Task: estimate the GW (G0W0 from r²SCAN) result for Sr2SeBr2 [P-3m1, #164] (start: r²SCAN).
Answer: calculated band gap Eg 5.40 eV

Task: estimate the DFT-HSE06 result for Ag16Ga8B8Se31S [P1].
Answer: calculated band gap Eg 1.94 eV

Task: estimate the DFT-HSE06 result for matteuccite (NaHSO4·H2O).
Answer: calculated band gap Eg 7.58 eV

Q: What does DFT-HSE06 give for Lu17Al6TcO36 [P1, #1]?
A: The calculated band gap Eg is 2.44 eV.

Q: What does DFT-HSE06 give for Ca2MgAsN [P2_1/m, #11]?
A: The calculated band gap Eg is 1.78 eV.

Q: What does r²SCANh give for Ba16TaP7O24N8 [Cm, #8]?
A: The calculated band gap Eg is 4.67 eV.

Task: estimate the r²SCAN+rVV10 result for Ti2C [Fd-3m].
Answer: calculated band gap Eg 0.00 eV

Q: What does r²SCANh give for Zn16TeSe15 [Cm, #8]?
A: The calculated band gap Eg is 2.45 eV.

Task: estimate the DD-r²SCANH with spin-orbit coupling result for AgZnInSe3 [C2221].
Answer: calculated band gap Eg 1.33 eV

Task: estimate the r²SCANh result for BaMg7Zn4O12 [P3m1, #156].
Answer: calculated band gap Eg 3.41 eV

Task: estimate the DFT-HSE06 result for Zn24Ga24AsO24N23 [Cm, #8].
Answer: calculated band gap Eg 1.20 eV

Q: What does DFT-HSE06 give for Ca2CdN2 [I4/mmm, #139]?
A: The calculated band gap Eg is 0.87 eV.

Task: estimate the DFT-r2SCAN result for YFe2Al [P6_3/mmc, #194].
Answer: calculated band gap Eg 0.00 eV

Q: What does DFT-HSE06 give for InVCl3 [R-3, #148]?
A: The calculated band gap Eg is 2.69 eV.

Q: What does r²SCAN+rVV10 give for In3Se [R-3m]?
A: The calculated band gap Eg is 0.00 eV.

Task: estimate the DFT-HSE06 result for LiTaTeO6 [P-42_1m, #113].
Answer: calculated band gap Eg 3.66 eV